Computed values

| crystal | symmetry | system | theory | result |
|---|---|---|---|---|
| CaZnSi2 | No. 166 | cell parameters taken from CaZnGa2 | r2SCAN-L | electronic density of states near the Fermi level (within about 0.2 eV) 0.422 states/eV per atom; Fermi-surface average of v_F 6.243 10⁵ m/s |
| Ti3TaNi2 | No. 42 | - | HSEsol | electronic density of states near the Fermi level (within about 0.2 eV) 0.759 states/eV per atom |